Calculated properties

| compound | space group | method | undoped Seebeck coefficient at 600 K [μV/K] | undoped Seebeck coefficient at 900 K [μV/K] |
|---|---|---|---|---|
| Sb2TeSe2 | #166 | HSE06 with spin–orbit coupling | -106 | -57 |